Q: What does r2SCANh give for Zn10Si9As12P4Te4 (I-4, no. 82)?
A: The calculated direct band gap is 1.96 eV, the calculated E_gap with SO coupling is 1.83 eV and the energy above the convex hull of competing phases is 36 meV/atom.

Q: What does HSE give for K2SnTe5 (I4/mcm)?
A: The calculated direct band gap is 1.13 eV and the calculated E_gap with SO coupling is 1.04 eV.

Task: estimate the HSE result for RuTeSe (Pmn2_1, no. 31).
Answer: calculated direct band gap 1.73 eV, calculated density 8.38 g/cm3 and energy above the convex hull of competing phases 30 meV/atom

Task: estimate the HSE result for K2NiH4 (I4/mmm, no. 139).
Answer: calculated direct band gap 3.07 eV

Task: estimate the HSE result for Pt7I2Br12 (Cmce, no. 64).
Answer: calculated direct band gap 0.66 eV and calculated E_gap with SO coupling 0.62 eV

Task: estimate the HSE result for perovskite barium zirconium sulfide.
Answer: calculated direct band gap 1.80 eV
Experiment gives it a band gap of 1.73 eV (perovskite, direct, UV-Vis and photoluminescence).

Q: What does HSE give for Cs3Bi2Sb5 (P41)?
A: The calculated direct band gap is 1.46 eV.

Task: estimate the HSE result for corundum-type Mg4Nb2O9.
Answer: calculated direct band gap 5.38 eV, calculated density 4.41 g/cm3 and energy above the convex hull of competing phases -21 meV/atom

Q: What does HSE give for thiospinel CoRh2S4 (Fd-3m, no. 227)?
A: The calculated direct band gap is 1.50 eV.

Task: estimate the HSE result for As2Se2S (P2_1, no. 4).
Answer: calculated direct band gap 1.84 eV and calculated E_gap with SO coupling 1.82 eV
Experiment gives As2Se2S (amorphous) an optical gap of 1.62 eV (298 K, glass; edge at 15% transmission, 0.178 cm thick (absorption about 8 cm-1), optical transmission).

Task: estimate the HSE06+D3 result for OsSi (F-43m).
Answer: calculated direct band gap 0.34 eV, calculated E_gap with SO coupling 0.00 eV, calculated density 10.00 g/cm3 and energy above the convex hull of competing phases 1366 meV/atom
In the lab, OsSi (FeSi type, P213) shows a density of 13.71 g/cm³. In the lab, OsSi (P213) shows a band gap of 0.34 eV (direct). In the lab, OsSi (cubic, P213) shows a band gap of 0.34 eV.

Task: estimate the HSE result for FeRuP8 (C2, no. 5).
Answer: calculated direct band gap 2.01 eV

Task: estimate the HSE result for ZnBeSiO4 (R-3, no. 148).
Answer: calculated direct band gap 5.00 eV

Q: What does HSE give for Cs4HgCdSn2 (C2/m)?
A: The calculated direct band gap is 0.62 eV.

Task: estimate the HSE result for Mg2AsI6Br (P-1, no. 2).
Answer: calculated direct band gap 3.30 eV, calculated E_gap with SO coupling 3.03 eV, calculated density 3.62 g/cm3 and energy above the convex hull of competing phases 7 meV/atom

Task: estimate the HSE result for AlTiSbO6 (P4_2nm, no. 102).
Answer: calculated direct band gap 3.36 eV